A pair made of the In vacancy and Hf at the In position in monoclinic IGZO (InGaZnO4) (P2/m, #10) (Ga and Zn ordered in rows, charge -1, spin 1/2, on the In site with 6 O at a mean 2.19 Å and the In site with 6 O at a mean 2.19 Å, about C1 symmetry, nucleus: In with 6 O at 2.14 to 2.22 Å, 5.07 Å from the atom with the most spin) was studied in r2SCAN on HSE06 geometries (remark: the sign means little, as η is near 1), where its C_Q(¹¹⁵In) equals 149 MHz.
A pair made of interstitial O and Si at the In position in bixbyite indium(III) oxide (Ia-3, #206) (charge +2, spin 1/2, on the In site with 6 O at a mean 2.19 Å, about C1 symmetry, nucleus: In with 6 O at 2.07 to 2.49 Å, 3.09 Å from the atom with the most spin) was studied in HSE06 hybrid DFT (remark: the sign means little, as η is near 1), where its C_Q(¹¹⁵In) equals -91.3 MHz and its asymmetry parameter η equals 0.99.